{"compound": "trigonal Ba2Zn7As6O24", "space_group": "P-3", "method": "DFT (r2SCAN)", "magnetic moment per atom [Bohr magnetons per atom]": 0.00}
{"compound": "Dy2Ca3Ge3O12 garnet", "method": "DFT (r2SCAN)", "volume per atom [Å³ per atom]": 13.2}
{"compound": "triclinic HfSc2Ge4Se9(010)", "space_group": "P-1", "method": "r2SCAN+rVV10", "surface energy γ [J/m^2]": 0.33}
{"compound": "Ca9W2O9", "space_group": "P4/nmm", "method": "DFT (r2SCAN)", "crystal density [g cm⁻³]": 5.17, "atomization energy per atom [eV atom⁻¹]": 5.82, "electronic density of states at the Fermi level N(E_F) [per eV per atom]": 0.059}